formula; system; method; remark; result
pristine Ru(0001); band of the C-H stretch of CH3 bonded to three Ru (one mode per cell) at the reacting site after the step AlMe2(OiPr) → AlMe(OiPr)* + Me*, 1.0 nm² per periodic cell; rev-vdW-DF2; "not checked against measurements; the product may have lower forms"; infrared intensity (per cell, field normal to the surface) 0.0 km/mol
OH-terminated amorphous SiO2 (4.1 OH nm⁻²); "band of the O-H stretch of hydrogen-bonded OH bonded to Si (the highest in wavenumber of 3 such; one mode per cell) at the reacting site after the step O-H* + SiMe3(NC4H8) → O-SiMe2(NC4H8)* + CH4, 1.5 nm² per periodic cell"; r2SCAN+rVV10; "not checked against measurements; one small patch, and a learned potential made the glass; the product may have lower forms"; infrared intensity (per cell, field normal to the surface) 12 km/mol
β-Si3N4(0001) with 6.0 NH2 and 6.0 NH per nm²; "band of the antisymmetric C-H stretch of CH3 bonded to N (the lower in wavenumber of 2 such; 2 modes per cell) at the reacting site after the step N-H* + Mo(NtBu)2(NMe2)2 → N-Mo(NtBu)2(NMe2)* + HNMe2, 1.5 nm² cell"; GGA-PBEsol; "not checked against measurements; the product may have lower forms; rough, from few k-points"; infrared intensity (per cell, summed over both in-plane directions) 110 km/mol
OH-terminated α-Al2O3(0001) with 15.3 bridging OH nm⁻²; band of the Hf-O stretch of OH bonded to Hf (one mode per cell) at the reacting site after the step O-H* + O-Hf(OH)3* → (O)2Hf(OH)2* + H2O (earlier: HfCl4 binds at O-H and loses Cl as HCl, then H2O replaces the grafted group's Cl with OH, releasing HCl (three times)), 1.4 nm² per periodic cell; GGA-PBEsol; "not checked against measurements; the product may have lower forms"; infrared intensity (per cell, field normal to the surface) 110 km/mol